DFT results

PBEsol predicts that the (33-65) twin boundary in WC-type TaN (remark: not checked against measurements; a lower structure may exist; the cut leaves faces that lie above the crystal's plain ones) has a work of separation of 4.07 J m-2.
PBEsol gives hcp-Ti symmetric tilt GB, GB plane (10-15), tilt axis [1-210] (remark: not checked against measurements; the work of separation may be too high; may not be converged) a work of separation of 3.70 J m-2.
PBEsol gives the Cu/Cu via interface, fcc (111) on both sides, with 28.6 O atoms/nm² at the interface (listed from the bottom up, close-packed rows parallel, the two leads twinned) (remark: the same calculation in r2SCAN missed its lab check; an idealized interface; the parted faces rebuild; a lower structure may exist) a work of separation W_sep at the weakest plane of 1.03 J m-2.